Calculated properties

BaLaSb₂Se₆ (space group P2₁/c) | r²SCAN+rVV10 | nearest neighbours (Se–Se) 2.46 Å | nearest neighbours (Sb–Se) 2.61 Å | nearest neighbours (La–Se) 3.05 Å | nearest neighbours (Ba–Se) 3.26 Å
NbBr₃Cl (space group C2/m) | r²SCAN+rVV10 | electron density of states mass 2.7 m_e | effective density of conduction states at 300 K 1.1e+20 per cm³ | distance to the next conduction band 0.42 eV | hole mass 14 m_e | hole density of states mass 19 m_e | effective density of valence states at 300 K 2.1e+21 per cm³